DFT (LDA) predicts that RbAu5 (space group P6/mmm) (remark: without LO-TO splitting) has a highest zone-center phonon of 182 cm⁻¹.

PET-OMat-S (machine-learned potential) predicts that hexagonal FeTe (space group P63/mmc) (remark: without LO-TO splitting) has a highest zone-center phonon of 167 cm⁻¹.

RPBE predicts that rutile-type F2V (remark: without LO-TO splitting) has a highest zone-center phonon of 423 cm⁻¹.

DFT-PBE gives BF4InSe (space group F-43m, No. 216) (remark: doubtful; without LO-TO splitting) a highest zone-center phonon of 1004 cm⁻¹.

DFT-PBEsol gives BGaNP (space group P3m1, No. 156) (remark: without LO-TO splitting) a highest zone-center phonon of 884 cm⁻¹.

DFT-r2SCAN gives a sheet of zirconium titanium selenide ZrTiSe4 (remark: without LO-TO splitting) a highest zone-center phonon of 286 cm⁻¹.

PET-MAD-S 1.6 (machine-learned potential) gives Be3Cd4SeTe6 (space group R3m, No. 160) (remark: without LO-TO splitting) a highest zone-center phonon of 480 cm⁻¹.

DFT-PBEsol predicts that HfZrO4 (space group P-4m2) (+3% shear strain between [001] and [110]) (remark: without LO-TO splitting) has a highest zone-center phonon of 657 cm⁻¹.